Simulation summary

We ran r2SCAN+rVV10 on the etch step (*Ge)SiBr3 + Br(g) → *Ge• + SiBr4(g) (Br• breaking the last Si-Ge back bond, from the Si side) on Ge(111), with one H on each top Ge atom (1.25 nm² cell) (remark: its electronic state is in doubt; the gas has taken charge in one state, which semilocal DFT tends to put too low) and found that its zero-point vibrational energy correction to the barrier from the adsorbed state is 0.00 eV.

When the reaction Zr-O-H* + Sn(NMe2)4 → Zr-O-Sn(NMe2)3* + HNMe2 (next cycle's ligand exchange; following O-H* + ZrCl4 → O-ZrCl3* + HCl and then O-ZrCl3* + H2O → O-ZrCl2(OH)* + HCl and then O-ZrCl2(OH)* + H2O → O-ZrCl(OH)2* + HCl and then O-ZrCl(OH)2* + H2O → O-Zr(OH)3* + HCl; the grafted Zr is bonded to one O and one OH of the surface) on α-cristobalite SiO2(101) with 4.9 single silanols per nm² (1.63 nm² cell) is calculated with r2SCAN+rVV10, the ΔE_ZPE for the forward barrier from the adsorbed state is -0.07 eV, the ΔZPE‡ relative to the separated reactants is -0.06 eV, the ZPE correction to the pre-reaction adsorption energy is 0.01 eV and the ΔE_ZPE of reaction, separated products minus separated reactants is 0.01 eV.

When the reaction Zr(NMe2)4 → Zr(NMe2)3* + NMe2* (dissociative adsorption) on bare monoclinic-phase ZrO2(-111) (1.33 nm² surface cell) is calculated with r2SCAN+rVV10 (remark: other bonds change too; the saddle covers only a later part of the step), the ΔE_ZPE for the forward barrier from the adsorbed state is -0.03 eV and the ΔZPE‡ relative to the separated reactants is -0.04 eV.

We ran r2SCAN+rVV10 on the reaction TaCl5 → TaCl4* + Cl* (dissociative adsorption) on bare Co(0001) (0.84 nm² cell) and found that its zero-point correction to Ea from the adsorbed state is -0.01 eV, its zero-point correction to ETS, with the separated reactants as the zero of energy is 0.00 eV, its ZPE correction to the adsorption energy of the unreacted adsorbed state is 0.01 eV and its difference in zero-point energy between the product and the separated reactants (product minus reactants) is 0.01 eV.

We ran r2SCAN+rVV10 on the etch step COF2(g) → COF (on 1 Ga and 1 O) + F (on 2 Zn), with the surface's O-Ga and In-O formed (COF2 breaking its C-F bond) on bare surface of noncrystalline InGaZnO4 (1.16 nm² supercell) (remark: one patch of a glass that a learned potential made; the path starts from an adduct; the saddle covers only a later part of the step) and found that its ZPE(TS) − ZPE(adsorbed reactant) is -0.02 eV.

We ran r2SCAN+rVV10 on the reaction O-H* + SiH2Me2 → O-SiHMe2* + H2 (first ligand exchange) on hydroxylated monoclinic HfO2(-111), with 2.3 terminal OH and 2.3 bridging OH per nm² (1.31 nm² surface cell) (remark: other bonds change too) and found that its ΔE_ZPE for the forward barrier from the adsorbed state is -0.13 eV, its ΔZPE‡ relative to the separated reactants is -0.08 eV and its ΔE_ZPE of reaction, separated products minus separated reactants is -0.18 eV.

We ran r2SCAN+rVV10 on the etch step (*N)SiF3 + HF(g) + HF(g) → *NH + HF(g) + SiF4(g) (HF breaking the last Si-N back bond, with a second HF as the proton's relay; once the site has reacted with 2 HF) on a-Si3N4 with 4.3 NH2/nm² and 4.3 NH/nm² (Si center with bond distances of 1.57, 1.58 and 1.59 Å to F and 1.68 Å to N before reaction, 1.68 Å bond cleaved, 1.16 nm² simulation cell) (remark: a proton is already shared or passed in the adsorbed state; one patch of a glass that a learned potential made; one site of one small amorphous model; the reference surface relaxed to a lower form; the saddle covers only a later part of the step; the surface is metastable, as it has a lower form) and found that its ZPE(TS) − ZPE(adsorbed reactant) is -0.02 eV.

When the reaction O-H* + (O)2GaMe* → (O)3Ga* + CH4 (later ligand exchange; following O-H* + GaMe3 → O-GaMe2* + CH4 and then O-H* + O-GaMe2* → (O)2GaMe* + CH4; the grafted Ga is bonded to two O and one OH of the surface) on hydroxylated α-Al2O3(0001), with 15.3 bridging OH per nm² (1.37 nm² cell) is calculated with r2SCAN+rVV10, the zero-point correction to the reaction barrier is -0.15 eV and the change in zero-point energy on reaction to the separated products is -0.06 eV.

We ran r2SCAN+rVV10 on the reaction AsH3(g) → AsH2* + H* (dissociative adsorption; AsH2 goes to the Ga atom and H to the As atom) at two top atoms that face each other across a trough (bare Ga and bare As) on GaAs(110) surface without adsorbates (surface cell area 1.35 nm²) and found that its zero-point correction to Ea from the adsorbed state is -0.10 eV, its zero-point correction to ETS, with the separated reactants as the zero of energy is -0.04 eV, its ZPE correction to the adsorption energy of the unreacted adsorbed state is 0.06 eV and its difference in zero-point energy between the product and the separated reactants (product minus reactants) is 0.04 eV.

We ran r2SCAN+rVV10 on the reaction O-H* + O-Ga(OH)2* → (O)2Ga(OH)* + H2O (condensation; following O-H* + GaMe3 → O-GaMe2* + CH4 and then O-GaMe2* + H2O → O-GaMe(OH)* + CH4 and then O-GaMe(OH)* + H2O → O-Ga(OH)2* + CH4; the grafted Ga is bonded to one O and one OH of the surface) on hydroxyl-terminated β-Ga2O3(010), 5.8 terminal OH and 5.8 bridging OH per nm² (surface cell area 1.37 nm²) and found that its E_ZPE(TS) − E_ZPE(initial state) is -0.09 eV.

We ran r2SCAN+rVV10 on the etch step COF2(g) → COF (on 1 P) + F (on 1 Ga) (COF2 breaking its C-F bond) on bare (110) facet of GaP (surface unit cell of 1.25 nm²) (remark: the path starts from an adduct; the saddle covers only a later part of the step) and found that its zero-point vibrational energy correction to the barrier from the adsorbed state is -0.03 eV.

When the etch step (*Si)2(*SiCl)Si• + Cl2(g) → (*Si)2(*SiCl)SiCl + Cl(g) (the dangling bond taking Cl from Cl2) on Si(100)-(2×1):Cl with one Cl per dimer atom (1.18 nm² supercell) is calculated with r2SCAN+rVV10, the ZPE(TS) − ZPE(adsorbed reactant) is -0.02 eV.

When the ligand transfer F* + SiCl4 → Cl* + SiFCl3, which hands Cl to the added Zr atom (originally bonded to 6 F; already with 2 Cl in place of as many F) on β-ZrF4(100) with one added ZrF4 unit (1.54 nm² cell) is calculated with r2SCAN+rVV10, the zero-point vibrational energy correction to the barrier from the adsorbed state is 0.00 eV, the ZPE(TS) − ZPE(separated reactants) is 0.02 eV and the ZPE correction to the adsorption energy before reaction is 0.02 eV.

We ran r2SCAN+rVV10 on the reaction SiH4(g) → SiH3* + H* (dissociative adsorption; SiH3 goes to the P atom and H to the In atom) at two bonded surface atoms (bare In and bare P) on bare InP(111)A(2×2) slab (surface cell area 1.80 nm²) and found that its zero-point correction to Ea from the adsorbed state is -0.03 eV, its zero-point correction to ETS, with the separated reactants as the zero of energy is 0.00 eV, its ZPE correction to the adsorption energy of the unreacted adsorbed state is 0.03 eV and its difference in zero-point energy between the product and the separated reactants (product minus reactants) is 0.02 eV.